compound	space group	system	functional	result	experimental value
trigonal Hf2TaSe6	P-3m1	-	rev-vdW-DF2	density 7.862 g/cc; mean nearest-neighbor separation 2.649 Å; a 3.649 Å; lattice parameter c 18.53 Å; Ta-site bond length averaged over the 6 nearest neighbours 2.637 Å	-
orthorhombic Ir2CoPtAl4	Cmmm	-	r²SCAN+rVV10	magnetic moment per atom 0.2 μB per atom	-
hexagonal TaNbC2	P-6	(0001)-plane biaxial strain: -2.4%	GGA-PBEsol	V/N 12 Å^3/atom	-
trigonal Mg2ZnO3	P-3m1	uniaxial strain ε = +2% along [0001]	rigid-ion Morse (force field)	V/N 9 Å^3/atom	-
orthorhombic GeSi3O8	Immm	(001)-plane biaxial strain: +1.5%	HSE06@PBE	computed smallest valence-to-conduction band gap at the same k-point 5.528 eV	-
rhombohedral KLiTa2O6	R3	-	GGA-PBE	computed E_gap 2.7 eV	-
B2 LuAg	-	-	PET-MAD-S 1.6 (machine-learned potential)	aggregate compressional wave velocity VP 3.289 km/s; S-wave velocity of the polycrystalline material 1.686 km/s; θD^el 201.2 K	-
tetragonal KLaHf2O6	P4/mmm	pressure: 1.5 GPa	PBEsol+D3(BJ)-ATM	V/N 13 Å^3/atom	-
trigonal HfSSe	P3m1	-	optB88-vdW	C33 45.37 GPa; C44 12.34 GPa	-
trigonal WSiC2	P3m1	-	GGA-PBEsol	near-Fermi-level density of states (DOS, window half-width ≈ 0.2 eV) 0.334 states/eV per atom	-
BaAlSiH	P3m1	-2.4% biaxial strain in the (0001) plane	PET-MAD-S 1.6 (machine-learned potential)	lowest ω_opt(Γ) (< 0 if imaginary) 141.0 1/cm	-
tetragonal CsPbBr2Cl	P4/mmm	(110)-plane biaxial strain: -2%	LDA	computed E_gap 1.0 eV	unstrained CsPbBr2Cl (phase not stated): band gap 2.57 eV (polycrystal)
MoTe2	-	atomically thin sheet, both in-plane lattice constants changed by -2.4%	HSE	computed E_gap 1.6 eV	-
TaWRu3Co3	P4mm	+0.75% biaxial strain in the (001) plane	revTPSS	near-Fermi-level density of states (DOS, window half-width ≈ 0.2 eV) 0.836 states/eV per atom; E_strain 1.752 meV/atom; average in-plane stress (σxx + σyy)/2 (tensile > 0) 2.977 GPa	-
hcp Nb	P63/mmc	-	GGA-PBE	density 8.314 g/cc; mean nearest-neighbor separation 2.862 Å; a 2.862 Å; lattice parameter c 5.231 Å; min. NN distance for Nb 2.862 Å	Nb (bc cubic, Im-3m): density 8.57 g/cm³ (293 K)
Bi2SbAsSe3Te3	-	atomically thin sheet, both in-plane lattice constants changed by +1%	GGA-PBEsol	computed E_gap 0.6 eV	-